When GeAsSe (space group C2/m) is calculated with HSE06, the calculated energy gap is 1.07 eV.
When Cu2CrTe4 (space group I-42m) is calculated with HSE06, the calculated energy gap is 0.00 eV.
We ran r2SCAN+U on K2LiVF6 (space group Fm-3m) and found that its calculated energy gap is 1.72 eV.
When Mg3Zn2Ga3 (space group Cmcm) is calculated with r2SCAN, the calculated energy gap is 0.00 eV.
When Y4SnSb2 (space group I-42d) is calculated with r2SCAN+rVV10, the calculated energy gap is 0.00 eV.
When ScAsTe (space group Pnma) is calculated with HSE06, the calculated energy gap is 0.51 eV.
When Ba2N2Te (space group C2/c) is calculated with HSE06, the calculated energy gap is 1.33 eV.
When Ba3In11 (space group Immm) is calculated with r2SCAN, the calculated energy gap is 0.00 eV.
We ran HSE06 on PrZnSbO (space group P4/nmm) (remark: 4f levels left out) and found that its calculated energy gap is 0.75 eV.
When NaMgVCl6 (space group P-31c) is calculated with HSE06, the calculated energy gap is 2.86 eV.
When La2InGe2 (space group P4/mbm) is calculated with r2SCAN, the calculated energy gap is 0.00 eV.
We ran r2SCAN+rVV10 on Ca3AgBi3 (space group C2/m) and found that its calculated energy gap is 0.00 eV.
When Ac2CdOsO8 (space group P-1) is calculated with r2SCAN, the calculated energy gap is 1.18 eV.
We ran HSE06 on LiPt4CdP (space group P4/mmm) and found that its calculated energy gap is 0.00 eV.
When Cs5AgO2Se (space group P4/mmm) is calculated with HSE06, the calculated energy gap is 2.36 eV.
When Ba2IrN (space group I-42d) is calculated with HSE06, the calculated energy gap is 0.00 eV.
We ran HSE06 on NaMnVS3 (space group P-1) and found that its calculated energy gap is 1.10 eV.
We ran r2SCAN on Zr4SiC2 (space group Cmcm) and found that its calculated energy gap is 0.00 eV.
When CaCo2O4 (space group Pnma) is calculated with r2SCAN+U, the calculated energy gap is 2.16 eV.
When La8CoRh2Pt (space group P2/m) is calculated with r2SCAN, the calculated energy gap is 0.00 eV.
When Tutton salt Tl2Mg(SeO4)2·6H2O is calculated with HSE06, the calculated energy gap is 5.47 eV.
When Y2ZrNiCu2Al3 (space group Amm2) is calculated with r2SCAN, the calculated energy gap is 0.00 eV.
When V2RuIr5 (space group Pbam) is calculated with r2SCAN, the calculated energy gap is 0.00 eV.
When Ca3SbN (space group P63/mmc) is calculated with HSE06, the calculated energy gap is 1.25 eV.
When RbNaCoBr4 (space group P21/m) is calculated with HSE06, the calculated energy gap is 4.24 eV.
When C17H18O4S (space group P21) is calculated with r2SCAN+rVV10, the calculated energy gap is 3.73 eV.
We ran HSE06 on LuBi2O4I (space group P4/mmm) and found that its calculated energy gap is 2.22 eV.
When Rb4UNp3S8 (space group R-3m) is calculated with HSE06, the calculated energy gap is 0.75 eV.
We ran r2SCAN+rVV10 on C15H18N2O2S (space group P-1) and found that its calculated energy gap is 2.97 eV.
When La2Pd4AuGa3 (space group P-4m2) is calculated with r2SCAN, the calculated energy gap is 0.00 eV.
When Cs4AgCd3F12 (space group I4/mmm) is calculated with r2SCAN, the calculated energy gap is 0.47 eV.
We ran HSE06 on Cs2Ge2S5 (space group C2/c) and found that its calculated energy gap is 3.68 eV.